With r2SCAN+rVV10, we obtain for CsCoScSe3 (Cmcm, No. 63) a Cs a-axis RMS displacement at 298 K of 0.127 Å, a u_rms(Cs) along b at 298 K of 0.127 Å, a r.m.s. amplitude of thermal vibration of Cs along the c-axis at T = 298 K of 0.165 Å, a Co a-axis RMS displacement at 298 K of 0.101 Å, a u_rms(Co) along b at 298 K of 0.123 Å and a r.m.s. amplitude of thermal vibration of Co along the c-axis at T = 298 K of 0.102 Å. Calculations on tetragonal LaFeAsO with DFT (r2SCAN) yield a r.m.s. amplitude of thermal vibration of La along the c-axis at T = 298 K of 0.082 Å, an rms displacement of La perpendicular to c at 298 K of 0.072 Å, a r.m.s. amplitude of thermal vibration of Fe along the c-axis at T = 298 K of 0.090 Å, an rms displacement of Fe perpendicular to c at 298 K of 0.090 Å, a r.m.s. amplitude of thermal vibration of As along the c-axis at T = 298 K of 0.089 Å and an rms displacement of As perpendicular to c at 298 K of 0.085 Å. Calculations on Rb4CuSi2O7 (P-1, No. 2) with DFT (r2SCAN) yield a Rb a-axis RMS displacement at 298 K of 0.132 Å, a u_rms(Rb) along b at 298 K of 0.139 Å, a r.m.s. amplitude of thermal vibration of Rb along the c-axis at T = 298 K of 0.132 Å, a Cu a-axis RMS displacement at 298 K of 0.105 Å, a u_rms(Cu) along b at 298 K of 0.113 Å and a r.m.s. amplitude of thermal vibration of Cu along the c-axis at T = 298 K of 0.116 Å. With DFT (r2SCAN), we obtain for Ca3Ga2P4 (Pnnm, No. 58) a Ca a-axis RMS displacement at 298 K of 0.122 Å, a u_rms(Ca) along b at 298 K of 0.093 Å, a r.m.s. amplitude of thermal vibration of Ca along the c-axis at T = 298 K of 0.088 Å, a Ga a-axis RMS displacement at 298 K of 0.091 Å, a u_rms(Ga) along b at 298 K of 0.084 Å and a r.m.s. amplitude of thermal vibration of Ga along the c-axis at T = 298 K of 0.088 Å. With DFT (r2SCAN), we obtain for La4Si2O7S3 (I41/amd) a r.m.s. amplitude of thermal vibration of S along the c-axis at T = 298 K of 0.100 Å and an rms displacement of S perpendicular to c at 298 K of 0.107 Å. Calculations on delafossite CuCoO2 with r2SCAN+U yield a r.m.s. amplitude of thermal vibration of Cu along the c-axis at T = 298 K of 0.055 Å, an rms displacement of Cu perpendicular to c at 298 K of 0.098 Å, a r.m.s. amplitude of thermal vibration of Co along the c-axis at T = 298 K of 0.052 Å, an rms displacement of Co perpendicular to c at 298 K of 0.050 Å, a r.m.s. amplitude of thermal vibration of O along the c-axis at T = 298 K of 0.059 Å and an rms displacement of O perpendicular to c at 298 K of 0.064 Å. With DFT (r2SCAN), we obtain for BaNb4O6 (P4/mmm) a r.m.s. amplitude of thermal vibration of Ba along the c-axis at T = 298 K of 0.077 Å, an rms displacement of Ba perpendicular to c at 298 K of 0.081 Å, a r.m.s. amplitude of thermal vibration of Nb along the c-axis at T = 298 K of 0.055 Å, an rms displacement of Nb perpendicular to c at 298 K of 0.050 Å, a r.m.s. amplitude of thermal vibration of O along the c-axis at T = 298 K of 0.069 Å and an rms displacement of O perpendicular to c at 298 K of 0.072 Å. Calculations on MnSb2O4 (P42/mbc) with r2SCAN+U yield a r.m.s. amplitude of thermal vibration of Mn along the c-axis at T = 298 K of 0.088 Å, an rms displacement of Mn perpendicular to c at 298 K of 0.115 Å, a r.m.s. amplitude of thermal vibration of Sb along the c-axis at T = 298 K of 0.101 Å, an rms displacement of Sb perpendicular to c at 298 K of 0.117 Å, a r.m.s. amplitude of thermal vibration of O along the c-axis at T = 298 K of 0.099 Å and an rms displacement of O perpendicular to c at 298 K of 0.140 Å. With DFT (r2SCAN), we obtain for BaGeTeO6 (P-31c, No. 163) a r.m.s. amplitude of thermal vibration of Ba along the c-axis at T = 298 K of 0.075 Å, an rms displacement of Ba perpendicular to c at 298 K of 0.099 Å, a r.m.s. amplitude of thermal vibration of Ge along the c-axis at T = 298 K of 0.081 Å, an rms displacement of Ge perpendicular to c at 298 K of 0.063 Å, a r.m.s. amplitude of thermal vibration of Te along the c-axis at T = 298 K of 0.076 Å and an rms displacement of Te perpendicular to c at 298 K of 0.060 Å. With DFT (r2SCAN), we obtain for Gd2W3O12 (C2/c) an O a-axis RMS displacement at 298 K of 0.100 Å, a u_rms(O) along b at 298 K of 0.100 Å and a r.m.s. amplitude of thermal vibration of O along the c-axis at T = 298 K of 0.103 Å. With DFT (r2SCAN), we obtain for Sr3Al2Si2 (Immm, No. 71) a Sr a-axis RMS displacement at 298 K of 0.100 Å, a u_rms(Sr) along b at 298 K of 0.100 Å, a r.m.s. amplitude of thermal vibration of Sr along the c-axis at T = 298 K of 0.102 Å, an Al a-axis RMS displacement at 298 K of 0.088 Å, a u_rms(Al) along b at 298 K of 0.114 Å and a r.m.s. amplitude of thermal vibration of Al along the c-axis at T = 298 K of 0.087 Å. With DFT (r2SCAN), we obtain for LiAlSi2O6 (C2/c) a Li a-axis RMS displacement at 298 K of 0.128 Å, a u_rms(Li) along b at 298 K of 0.122 Å, a r.m.s. amplitude of thermal vibration of Li along the c-axis at T = 298 K of 0.141 Å, an Al a-axis RMS displacement at 298 K of 0.062 Å, a u_rms(Al) along b at 298 K of 0.062 Å and a r.m.s. amplitude of thermal vibration of Al along the c-axis at T = 298 K of 0.062 Å. With r2SCAN+U, we obtain for ZnMnTeO6 (P-31c, No. 163) a r.m.s. amplitude of thermal vibration of O along the c-axis at T = 298 K of 0.076 Å and an rms displacement of O perpendicular to c at 298 K of 0.071 Å. Calculations on Sc2Se3 (C2/m, No. 12) with DFT (r2SCAN) yield a Sc a-axis RMS displacement at 298 K of 0.091 Å, a u_rms(Sc) along b at 298 K of 0.089 Å, a r.m.s. amplitude of thermal vibration of Sc along the c-axis at T = 298 K of 0.097 Å, a Se a-axis RMS displacement at 298 K of 0.088 Å, a u_rms(Se) along b at 298 K of 0.088 Å and a r.m.s. amplitude of thermal vibration of Se along the c-axis at T = 298 K of 0.089 Å. With DFT (r2SCAN), we obtain for Zn2SiO5 (Imm2, No. 44) a Zn a-axis RMS displacement at 298 K of 0.091 Å, a u_rms(Zn) along b at 298 K of 0.090 Å, a r.m.s. amplitude of thermal vibration of Zn along the c-axis at T = 298 K of 0.092 Å, a Si a-axis RMS displacement at 298 K of 0.080 Å, a u_rms(Si) along b at 298 K of 0.074 Å and a r.m.s. amplitude of thermal vibration of Si along the c-axis at T = 298 K of 0.075 Å. With DFT (r2SCAN), we obtain for LiB6C (Amm2, No. 38) a C a-axis RMS displacement at 298 K of 0.049 Å, a u_rms(C) along b at 298 K of 0.066 Å and a r.m.s. amplitude of thermal vibration of C along the c-axis at T = 298 K of 0.049 Å. Calculations on Ca5As4P4 (C2/m, No. 12) with DFT (r2SCAN) yield a P a-axis RMS displacement at 298 K of 0.081 Å, a u_rms(P) along b at 298 K of 0.091 Å and a r.m.s. amplitude of thermal vibration of P along the c-axis at T = 298 K of 0.087 Å. With DFT (r2SCAN), we obtain for Pt2Al3 (P-3m1, No. 164) a r.m.s. amplitude of thermal vibration of Pt along the c-axis at T = 298 K of 0.060 Å, an rms displacement of Pt perpendicular to c at 298 K of 0.064 Å, a r.m.s. amplitude of thermal vibration of Al along the c-axis at T = 298 K of 0.079 Å and an rms displacement of Al perpendicular to c at 298 K of 0.075 Å. With DFT (r2SCAN), we obtain for hexagonal elpasolite Cs2NaAlF6 (R-3m, No. 166) a r.m.s. amplitude of thermal vibration of Cs along the c-axis at T = 298 K of 0.127 Å, an rms displacement of Cs perpendicular to c at 298 K of 0.116 Å, a r.m.s. amplitude of thermal vibration of Na along the c-axis at T = 298 K of 0.107 Å, an rms displacement of Na perpendicular to c at 298 K of 0.118 Å, a r.m.s. amplitude of thermal vibration of Al along the c-axis at T = 298 K of 0.091 Å and an rms displacement of Al perpendicular to c at 298 K of 0.093 Å. With r2SCAN+rVV10, we obtain for SrYAgSe3 (P21/m) an Ag a-axis RMS displacement at 298 K of 0.151 Å, a u_rms(Ag) along b at 298 K of 0.122 Å, a r.m.s. amplitude of thermal vibration of Ag along the c-axis at T = 298 K of 0.116 Å, a Sr a-axis RMS displacement at 298 K of 0.106 Å, a u_rms(Sr) along b at 298 K of 0.093 Å and a r.m.s. amplitude of thermal vibration of Sr along the c-axis at T = 298 K of 0.114 Å. With DFT (r2SCAN), we obtain for orthorhombic RbClO4 a Rb a-axis RMS displacement at 298 K of 0.164 Å, a u_rms(Rb) along b at 298 K of 0.201 Å, a r.m.s. amplitude of thermal vibration of Rb along the c-axis at T = 298 K of 0.168 Å, a Cl a-axis RMS displacement at 298 K of 0.160 Å, a u_rms(Cl) along b at 298 K of 0.178 Å and a r.m.s. amplitude of thermal vibration of Cl along the c-axis at T = 298 K of 0.153 Å. Calculations on α-KB3H8 with DFT (r2SCAN) yield a H a-axis RMS displacement at 298 K of 0.271 Å, a u_rms(H) along b at 298 K of 0.250 Å and a r.m.s. amplitude of thermal vibration of H along the c-axis at T = 298 K of 0.264 Å. Calculations on LiMgVO4 (Cmcm, No. 63) with DFT (r2SCAN) yield a V a-axis RMS displacement at 298 K of 0.063 Å, a u_rms(V) along b at 298 K of 0.063 Å, a r.m.s. amplitude of thermal vibration of V along the c-axis at T = 298 K of 0.069 Å, an O a-axis RMS displacement at 298 K of 0.087 Å, a u_rms(O) along b at 298 K of 0.082 Å and a r.m.s. amplitude of thermal vibration of O along the c-axis at T = 298 K of 0.083 Å. With DFT (r2SCAN), we obtain for RbErO2 (R-3m, No. 166) a r.m.s. amplitude of thermal vibration of Rb along the c-axis at T = 298 K of 0.099 Å, an rms displacement of Rb perpendicular to c at 298 K of 0.104 Å, a r.m.s. amplitude of thermal vibration of Er along the c-axis at T = 298 K of 0.073 Å, an rms displacement of Er perpendicular to c at 298 K of 0.061 Å, a r.m.s. amplitude of thermal vibration of O along the c-axis at T = 298 K of 0.082 Å and an rms displacement of O perpendicular to c at 298 K of 0.077 Å. With r2SCAN+rVV10, we obtain for AgScSnSe4 (Imma, No. 74) a Sn a-axis RMS displacement at 298 K of 0.129 Å, a u_rms(Sn) along b at 298 K of 0.107 Å, a r.m.s. amplitude of thermal vibration of Sn along the c-axis at T = 298 K of 0.117 Å, a Se a-axis RMS displacement at 298 K of 0.119 Å, a u_rms(Se) along b at 298 K of 0.110 Å and a r.m.s. amplitude of thermal vibration of Se along the c-axis at T = 298 K of 0.115 Å. Calculations on CuGeAsS (R3m, No. 160) with DFT (r2SCAN) yield a r.m.s. amplitude of thermal vibration of Cu along the c-axis at T = 298 K of 0.114 Å, an rms displacement of Cu perpendicular to c at 298 K of 0.120 Å, a r.m.s. amplitude of thermal vibration of Ge along the c-axis at T = 298 K of 0.094 Å, an rms displacement of Ge perpendicular to c at 298 K of 0.091 Å, a r.m.s. amplitude of thermal vibration of As along the c-axis at T = 298 K of 0.090 Å and an rms displacement of As perpendicular to c at 298 K of 0.092 Å. With r2SCAN+U, we obtain for Mn5O8 (C2/m, No. 12) a Mn a-axis RMS displacement at 298 K of 0.066 Å, a u_rms(Mn) along b at 298 K of 0.064 Å, a r.m.s. amplitude of thermal vibration of Mn along the c-axis at T = 298 K of 0.065 Å, an O a-axis RMS displacement at 298 K of 0.075 Å, a u_rms(O) along b at 298 K of 0.071 Å and a r.m.s. amplitude of thermal vibration of O along the c-axis at T = 298 K of 0.072 Å. With DFT (r2SCAN), we obtain for Ag2GeO3 (Cmc21) an O a-axis RMS displacement at 298 K of 0.140 Å, a u_rms(O) along b at 298 K of 0.111 Å and a r.m.s. amplitude of thermal vibration of O along the c-axis at T = 298 K of 0.136 Å. Calculations on Ba3InRhO6 (R-3c, No. 167) with DFT (r2SCAN) yield a r.m.s. amplitude of thermal vibration of Ba along the c-axis at T = 298 K of 0.083 Å, an rms displacement of Ba perpendicular to c at 298 K of 0.078 Å, a r.m.s. amplitude of thermal vibration of In along the c-axis at T = 298 K of 0.063 Å, an rms displacement of In perpendicular to c at 298 K of 0.072 Å, a r.m.s. amplitude of thermal vibration of Rh along the c-axis at T = 298 K of 0.056 Å and an rms displacement of Rh perpendicular to c at 298 K of 0.062 Å. With r2SCAN+rVV10, we obtain for Ba2ZnPN (P21/m) a Ba a-axis RMS displacement at 298 K of 0.105 Å, a u_rms(Ba) along b at 298 K of 0.099 Å, a r.m.s. amplitude of thermal vibration of Ba along the c-axis at T = 298 K of 0.099 Å, a Zn a-axis RMS displacement at 298 K of 0.093 Å, a u_rms(Zn) along b at 298 K of 0.100 Å and a r.m.s. amplitude of thermal vibration of Zn along the c-axis at T = 298 K of 0.105 Å. Calculations on K2(HF)4(HF2)F (P21/c, No. 14) with DFT (r2SCAN) yield a K a-axis RMS displacement at 298 K of 0.168 Å, a u_rms(K) along b at 298 K of 0.166 Å, a r.m.s. amplitude of thermal vibration of K along the c-axis at T = 298 K of 0.150 Å, a H a-axis RMS displacement at 298 K of 0.190 Å, a u_rms(H) along b at 298 K of 0.202 Å and a r.m.s. amplitude of thermal vibration of H along the c-axis at T = 298 K of 0.197 Å. Calculations on HfV2F8 (C2/m) with r2SCAN+U yield a F a-axis RMS displacement at 298 K of 0.123 Å, a u_rms(F) along b at 298 K of 0.121 Å and a r.m.s. amplitude of thermal vibration of F along the c-axis at T = 298 K of 0.115 Å.